Calculated properties

Q: What does rVV10 give for a Lu-for-Hf substitution in hafnium titanium telluride HfTiTe4 (P2/m, no. 10) (sublattice concentration 1/4)?
A: The ΔE_sub is -0.7 eV.

Q: What does DFT-PBEsol give for a Co-for-Ni substitution in intermetallic Pt3Ni (Pmmm, no. 47) (sublattice concentration 1/8)?
A: The ΔE_sub is 0.0 eV.

Task: estimate the optPBE-vdW result for Pb substituting for In in Ca2Zn2In (P4/mbm) (1 in 6) (remark: doubtful: it includes the strain energy of another functional's geometry).
Answer: ΔE_sub 0.0 eV

Task: estimate the DFT (r2SCAN) result for a Zn-for-Cd substitution (site 2 of 6) in cadmium oxide (CdO) (P3m1, no. 156) (sublattice concentration 1/24).
Answer: ΔE_sub -0.7 eV

Q: What does OFR2 give for a K-for-Rb substitution in CCdFO3Rb (P-6c2, no. 188) (sublattice concentration 1/6) (remark: doubtful: it includes the strain energy of another functional's geometry)?
A: The ΔE_sub is 0.0 eV.

Task: estimate the r²SCAN+rVV10 result for a Fe-for-Cu substitution (site 2 of 3) in calcium copper aluminum germanide Ca2Cu4AlGe3 (C222, no. 21) (sublattice concentration 1/12) (remark: doubtful: it includes the strain energy of another functional's geometry).
Answer: ΔE_sub 0.3 eV

Task: estimate the hybrid DFT (HSE06) result for a Hf-for-La substitution (8-fold site) in lanthanum copper oxide La4CuO7 (C2/m, no. 12) (sublattice concentration 1/12).
Answer: ΔE_sub -0.3 eV

Q: What does PET-OMat-S (machine-learned potential) give for a Zn-for-Co substitution in intermetallic Sc4IrCo2 (R-3m, no. 166) (sublattice concentration 1/8)?
A: The ΔE_sub is -0.1 eV.

Q: What does rMS-RPBEl give for Pd substituting for Si (9-fold site) in Nb5Si3 (Fmmm) (1 in 12) (remark: doubtful: it includes the strain energy of another functional's geometry)?
A: The ΔE_sub is 1.7 eV.

Q: What does DFT-PBEsol give for a Cd-for-Zn substitution (next to 12 Ni, 1 Zn and 3 Zr) in intermetallic ZrNi8Zn3 (P3m1, no. 156) (sublattice concentration 1/9)?
A: The ΔE_sub is 0.3 eV.

Task: estimate the DFT-PBEsol result for a vanadium-for-Ta substitution (10-fold site) in intermetallic Ta2Ni3 (P4/nmm, no. 129) (sublattice concentration 1/16).
Answer: ΔE_sub 0.5 eV

Task: estimate the DFT (r2SCAN) result for As substituting for Bi in YBiO3 (C2/c) (1 in 8).
Answer: ΔE_sub -0.1 eV